Q: What does r2SCAN+rVV10 give for triclinic Cs<sub>4</sub>Bi<sub>2</sub>O<sub>5</sub> [P-1]?
A: The net spin moment is 0.00 μB/atom.

Q: What does r2SCAN give for NdPaO4 [Fd-3m] (remark: 4f moments left out)?
A: The net spin moment is 0.00 μB/atom.

Q: What does r2SCAN give for rhombohedral Ta<sub>26</sub>C<sub>27</sub> [R-3m]?
A: The net spin moment is 0.00 μB/atom.

Task: estimate the r2SCAN result for tetragonal Cs<sub>2</sub>Ba<sub>4</sub>CuZn<sub>4</sub>Si<sub>29</sub> [I-4].
Answer: net spin moment 0.00 μB/atom

Task: estimate the r2SCAN result for tetragonal Ni<sub>2</sub>Pd<sub>3</sub>Pt<sub>5</sub> [P4/mmm].
Answer: net spin moment 0.50 μB/atom

Task: estimate the r2SCAN result for Na2Dy2Cu4Sc2S9 [C2/m] (remark: 4f moments left out).
Answer: net spin moment 0.00 μB/atom

Q: What does r2SCAN+U+rVV10 give for triclinic Y<sub>3</sub>CuO<sub>6</sub> [P-1]?
A: The net spin moment is 0.00 μB/atom.

Task: estimate the r2SCAN result for monoclinic Nb<sub>20</sub>Co<sub>3</sub>Pt<sub>6</sub>Al [Pm].
Answer: net spin moment 0.07 μB/atom